First-principles data

Compound & Symmetry & Case & Method & Remark & Result \\
\hline
MgMoF$_6$ & C2/m & isolated sheet, 2 ML & HLE16 & - & magnetization M 0.25 μB/atom \\
In$_3$SnBi & C2/m & Ga$_{\mathrm{In}}$ defect (next to 3 Bi, 6 In and 3 Sn), substitution level 1/18 & PBEsol & doubtful: the cells may differ in a second way, such as a distortion that only some of them made, so their differences needn't come from the stated change & mean distance between the dopant and its 12 nearest neighbours 3.315 Å \\
AgCu$_8$Se$_6$ & R$\bar{3}$ & v$_{\mathrm{Cu}}^{0}$ defect (7-fold site), 30-atom cell, chemical potentials of the pure elements & r²SCAN+SOC & doubtful: it includes the strain energy of another functional's geometry & defect formation energy 0.06 eV \\
CdZnTe$_2$ & R3m & v$_{\mathrm{Te}}^{0}$ defect (site 4 of 8), cell size N$_{atoms}$ = 48 & PBEsol & - & calculated largest gap near E$_F$ 0.717 eV; calculated HOMO-LUMO energy gap ΔE$_{HL}$ 0.717 eV \\
Ba2Pt3PdGa4 & C222 & - & PBEsol & - & average DOS within approximately ±0.4 eV of the Fermi level 0.537 states/eV per atom \\
Au$_5$Ag$_4$ & I4/mmm & - & EAM (force field) & - & average volume per atom 16.8 A^3/atom \\
CsCr$_5$S$_8$ & C2/m & He$_{\mathrm{i}}^{0}$ defect, cell size N$_{atoms}$ = 28 & PBEsol & not the ground state & total spin moment per cell 30 μ_B; largest atomic spin magnetic moment 2.772 μ_B \\
MgRhSb (110) & F$\bar{4}$3m & film thickness 10.9 Å & r2SCAN & - & surface formation energy 1.05 J m⁻² \\
Cd$_4$SeS$_3$ & P$\bar{4}$3m & - & LDA & doubtful: it includes the strain energy of another functional's geometry & ΔH$_{mix}$ relative to CdS (F$\bar{4}$3m) and CdSe (F$\bar{4}$3m) 4.425 meV atom⁻¹ \\
Bi2Sb2S3Te3 & - & neutral S vacancy (next to 1 Bi and 2 Sb) in a sheet, 20-atom cell & LAK & - & EA 4.26 eV \\
NaBGeO$_4$ (100) & I$\bar{4}$ & film thickness 9.6 Å & HSEsol+SOC & - & EA 3.74 eV \\
Sc3Ir2Ga3 & P31m & Lu substituting for Sc, 1 in 9 & HSE06 & - & substitution energy E$_{sub}$ 0.28 eV \\
CoGaSn & Ima2 & - & PBEsol & - & average volume per atom 15.8 A^3/atom \\
La$_2$Mn$_3$ZnGe$_4$ & P$\bar{4}$m2 & v$_{\mathrm{Ge}}^{0}$ defect (next to 1 Ge and 4 Mn), cell size N$_{atoms}$ = 30 & PBEsol & - & mean outward NN displacement Δr around the defect -0.084 Å; maximum change in position of a host atom 0.122 Å \\
WMoS$_2$Te$_2$ & - & Se$_{\mathrm{S}}$ defect (next to 1 Mo and 2 W) in a sheet, substitution level 1/12 & HSE06 & doubtful: it includes the strain energy of another functional's geometry & substitution energy E$_{sub}$ 0.16 eV \\
Ta$_2$Ir$_3$Al$_3$ & P$\bar{4}$m2 & - & SOGGA & - & average DOS within approximately ±0.4 eV of the Fermi level 0.641 states/eV per atom \\
L12 Pd3Sn & Pm-3m & Ga substituting for Pd, 1 in 24 & PBEsol & - & substitution energy E$_{sub}$ 0.03 eV \\
La$_2$RuSi & R3m & - & MVS & - & average DOS within approximately ±0.2 eV of the Fermi level 0.948 states/eV per atom; mean Fermi velocity ⟨v$_F$⟩ 2.273 10⁵ m/s \\
BaSr (311) & Fd$\bar{3}$m & film thickness 11.5 Å & r²SCAN+SOC & - & surface formation energy 0.40 J m⁻² \\
Fe$_4$PdNi$_5$ & Pmmm & - & PBEsol & - & average DOS within approximately ±0.4 eV of the Fermi level 0.889 states/eV per atom; near-E$_F$ spin polarization -37.84 %; largest atomic spin magnetic moment 2.747 μ_B \\
Fe$_2$GaAl & Pm$\bar{3}$m & Cu$_{\mathrm{Ga}}$ defect (site 1 of 2), substitution level 1/8 & r2SCAN & - & unit-cell parameter a 5.864 Å; mean distance between the dopant and its 8 nearest neighbours 2.472 Å; ΔV$_{atom}$/V$_{atom}$ -0.293 % \\
Ba2AlGa3Se8 & Pm & - & r2SCAN & - & compression modulus 30 GPa \\
Pd$_3$Ni & I4/mmm & - & MEAM (force field) & without LO-TO splitting & highest optical phonon frequency at Γ 220 cm^-1 \\
Zr$_3$Co$_2$Ga$_4$ (010) & C2/m & film thickness 8.1 Å & HSE06 & doubtful: it includes the strain energy of another functional's geometry & surface formation energy 1.97 J m⁻² \\